Simulation summary

| Crystal | Space group | Theory | Remark | ΔH_mix relative to Be2SeTe (P-4m2) and Cd2SeTe (P-4m2) [meV/atom] |
|---|---|---|---|---|
| Be3CdSe2Te2 | Fmm2 | PBEsol+D3(BJ) | doubtful: it includes the strain energy of another functional's geometry | 36.74 |